[r2SCAN] substitutional P on Si sites at the (011) twin boundary of C54-TiSi2, Si-site substitution at a distance of 1.1 Å from the boundary plane, 1.13 nm² per solute atom, lattice parameters ordered a < b < c (remark: not checked against measurements): segregation energy from a substitutional site in bulk TiSi2 (negative if bound) = 0.04 eV
[DD-RSH-CAM] ZrO2 (space group P42/nmc), Ni on Zr's site (remark: a further charge may be stable; this method missed its lab check): highest stable charge = 6 e, lowest stable charge = -4 e
[transition-state theory on optB88-vdW//r²SCAN+rVV10] bare Cu(111), reaction Hf(MeCp)2Me(OMe) → Hf(MeCp)2(OMe)* + Me* (Hf(MeCp)2Me(OMe) = methoxo(methyl)bis(methylcyclopentadienyl)hafnium) at a full inhibitor layer of butanethiol (bound by BuSH → C4H9S* + ½ H2; 6.1 per nm²), less one molecule per cell,, 1.48 nm² cell, gas at 10 Pa (remark: not checked against measurements; a lower path may exist; a product has no bond to the surface, and might desorb; a surface atom is drawn up, over an unknown barrier; an unconfirmed saddle; the product can fall back, so it assumes a further step that takes 1 s; with estimated vibrations): log10 of the net rate per site in s⁻¹, ignoring competing reactions (150 °C) = -26.1, log10 of the net rate per site in s⁻¹, ignoring competing reactions (250 °C) = -23.4, log10 of the net rate per site in s⁻¹, ignoring competing reactions (350 °C) = -22.1
[r²SCAN-D4//ωB97X-D3(BJ)] gas-phase conversion of SiCl4 to SiCl3OCH(CH3)2 via protonolysis by CH3CH(CH3)OH with release of HCl (remark: the same calculation in ωB97M-V missed its lab check on activation energies; part of the path wasn't followed, so the barrier may be higher): activation enthalpy at 298 K (from separated reactants, singlet path) = 47.0 kJ/mol
[PBEsol ΔSCF on r²SCAN+rVV10 geometries] clean α-Al2O3(0001), C atom (bonded to 3 H and N; one of 2 alike) of intact adsorbed HNMe2, θ = 0.73 nm⁻²: core-level C 1s binding energy (from the vacuum level of the adsorbate-free surface, calibrated to one measured line) = 291.67 eV
[B2GP-PLYP-D3(BJ)//ωB97X-D3(BJ)] gaseous PtOF2⁺, doublet, cation of: difluorooxoplatinum: electronic energy of the quartet relative to the doublet = 0.89 eV
[r²SCAN+rVV10] one molecule of CH4 on a freestanding graphene monolayer missing two fused six-membered rings (10 atoms), with one hydrogen atom on each of the 8 pore-edge atoms, noncovalently adsorbed: distance of its centre of mass from the sheet's mid-plane = 2.08 Å, lateral distance of its centre of mass from the defect's centre = 0.30 Å, Bader charge of the molecule = 0.00 e, shortest distance from the molecule's H to the sheet's H = 2.38 Å, shortest distance from the molecule's C to the sheet's H = 2.94 Å, longest C-H bond length in the molecule = 1.092 Å
[PBEsol on HSE06 geometries] hafnia (space group Pca21), oxygen vacancy (VO), charge -1, spin 1/2, on the O site with 4 Hf at a mean 2.18 Å, about C1 symmetry, nucleus: Hf with 6 O at 2.08 to 2.40 Å, with the most spin (remark: the electron may be partly the host's own): net spin on the atom (in its Voronoi cell) = 0.209 electrons
[rev-vdW-DF2] decomposition of chemisorbed or physisorbed CH3NH to surface-bound CH3N and H on N/Ti-terminated TiN(100): N-H distance in the transition state (breaking bond) = 1.47 Å, magnitude of the transition state's imaginary frequency (rigid slab) = 1250 cm-1, net Bader charge on the adsorbate in the transition state = -0.43 e, zero-point correction to the forward barrier = -0.13 eV
[scalar-relativistic r²SCAN] In–Sb pair (neutral atoms, isolated), most stable electronic state found: highest occupied orbital energy (2.4 Å apart) = -4.86 eV, highest occupied orbital energy (2.6 Å apart) = -4.61 eV
[ωB97X-D3(BJ)] gaseous Ru(CO)3(OH2), name: aquatricarbonylruthenium: zero-point energy = 1.373 eV
[ωB97M-V//ωB97X-D3(BJ)] gas-phase dissociation Ge(OEt)2 → Ge(OEt) + OEt (remark: not checked against measurements; a structure keeps a stray imaginary mode): bond dissociation energy at 0 K = 3.88 eV
[DD-PBE0] substitutional nitrogen impurity (N_O) in amorphous In2O3, O site, host d(O–In) = 2.06, 2.08, 2.19, 2.24 Å, EF = E_CBM, μ = ½E(N2) and ½E(O2) (remark: a learned potential made the glass; not checked against measurements, and a related check on crystals missed; a single hole may be bound too weakly; one site in one model): formation energy (charge 0) = 5.17 eV
[rev-vdW-DF2] reaction RuCl* → Ru* + Cl* on Ru/Si-terminated CsCl-type RuSi(110) (remark: this method puts whole depositions too far uphill): reaction energy (each species adsorbed separately) = 0.81 eV
[LAK with a full core hole on r²SCAN geometries] non-crystalline In–Ga–Zn oxide with [In]:[Ga]:[Zn] = 5:1:3, O atom (neighbours Zn at 1.96 Å (which has 4 O), Zn at 2.02 Å (5 O), In at 2.13 Å (6 O), In at 2.16 Å (6 O)), pristine structure from quench run 2, 1 eV line broadening, absolute energy scale set by the measured peak of ZnO (remark: such values missed their lab check; a learned potential made the glass): onset of the O K-edge absorption (where the cross-section reaches 0.25 Mb) = 531.91 eV, centroid of the O K-edge absorption (over 528 to 548 eV) = 538.41 eV, peak energy of the O K-edge absorption (1st of 2 peaks) = 535.3 eV, peak energy of the O K-edge absorption (2nd of 2 peaks) = 537.4 eV
[r2SCAN] amorphous InZnO_x (In/Zn = 1/3), Zn atom (bonded to 4 O at 1.96 to 2.10 Å) (the higher in coupling of 2 such), melt-quench model no. 4, without defects (remark: such values missed their lab check; a learned potential made the glass; the sign means little, as η is near 1): quadrupole coupling C_Q of ⁶⁷Zn = 18.1 MHz, field-gradient asymmetry η = 0.97
[r2SCAN] Sn→Ni substitution (Sn in place of Ni) at the Σ3 (112)[1-10] symmetric tilt GB in CsCl-structure NiAl, replacing the most tightly squeezed nickel atom, one solute atom for every 0.80 nm² (remark: not checked against measurements): segregation energy from a substitutional site in bulk NiAl (negative if bound) = 0.27 eV
[RPBE//r²SCAN+rVV10] bare tungsten(110), inhibitor layer of pinacolborane (bound by HBpin → BC6H12O2* + ½ H2), 1.48 nm² surface unit cell (remark: r2SCAN+rVV10 missed its lab check on layers' densities and losses; its electronic state is in doubt; this form may be reached only by further steps): reaction energy per added molecule (from 2.7 to 3.4 per nm²) = 6.40 eV
[r²SCAN with HSE06 band edges] B-tantala, ruthenium atom occupying a tantalum lattice site (RuTa): zero phonon line (hole capture at charge -1) = 2.60 eV, relaxation energy (hole capture at charge -1) = 0.65 eV, mean phonon energy (hole capture at charge -1) = 88 meV, lower bound on the Huang Rhys factor (hole capture at charge -1) = 7.4, classical barrier to nonradiative capture (hole capture at charge -1) = 1.47 eV, emission width at 300 K (hole capture at charge -1) = 0.58 eV
[HSE06] Cu2Ge2Sr (space group I4/mmm), relaxed using the r2SCAN functional: product ρλ of resistivity and mean free path (constant mean free path, along a) = 14.8 ×10⁻¹⁶ Ω m², product ρλ of resistivity and mean free path (constant mean free path, along c) = 10.3 ×10⁻¹⁶ Ω m², product ρλ of resistivity and mean free path (constant mean free path, from the conductivity's mean over directions) = 12.9 ×10⁻¹⁶ Ω m²
[transition-state theory on r²SCAN+rVV10 (no better than guessing on published processes)] bare Cu(111) surface relative to amorphous SiO2 with 4.1 OH nm⁻², initial uptake of (cyclopentadienyl)tris(dimethylamido)hafnium after the inhibitor butylphosphonic acid (100 Pa; a full layer wherever it stays), gas-phase precursor at a pressure of 10 Pa (remark: this method missed its lab check on sticking probabilities; first steps on ideal surfaces, not a film's selectivity; one patch of a glass that a learned potential made; the limits are for a further step that takes 1 s or no time; the slab has a lower form; this approach missed its lab check on selectivity; uptake on Cu(111) is rough; uptake on SiO2 is rough): lower limit of log10 of the uptake rate on Cu(111) over that on SiO2 (150 °C) = -42.2, lower limit of log10 of the uptake rate on Cu(111) over that on SiO2 (250 °C) = -34.1, lower limit of log10 of the uptake rate on Cu(111) over that on SiO2 (350 °C) = -28.2, upper limit of log10 of the uptake rate on Cu(111) over that on SiO2 (150 °C) = -8.7, upper limit of log10 of the uptake rate on Cu(111) over that on SiO2 (250 °C) = -6.6, upper limit of log10 of the uptake rate on Cu(111) over that on SiO2 (350 °C) = -5.1
[TASK on r²SCAN geometries] Ge (Fd-3m) with Te on 0.781% of the Ge sites (3.4×10²⁰ cm⁻³), periodic array of neutral dopants, at the undoped r2SCAN lattice, no spin-orbit coupling, conduction band edge taken at L (remark: the same calculation in HSE06 missed its lab check; the band edge that is followed isn't the host's outermost in this method; its carriers are neither clearly free nor bound): calculated change in the band gap on doping (between the host-like band edges) = -0.031 eV
[DD-r²SCAN] tetragonal germania, cobalt atom occupying a germanium lattice site (CoGe), lowest-energy structure taken separately for each charge (remark: the supercell may bias an open shell's anisotropy; not checked against measurements): lowest principal value of the elastic dipole (positive if it expands the crystal) (charge -2, Fermi level at the valence band top) = 8.2 eV, middle principal value of the elastic dipole (positive if it expands the crystal) (charge -2, Fermi level at the valence band top) = 15.2 eV, highest principal value of the elastic dipole (positive if it expands the crystal) (charge -2, Fermi level at the valence band top) = 16.4 eV
[RPBE on r²SCAN geometries] rhodium metal (space group Fm-3m), Zn substituting for Rh at the unstable stacking fault for 1/6[11-2] slip on (111) (remark: not checked against measurements): segregation energy (on the site nearest the fault plane, negative if bound) = -0.107 eV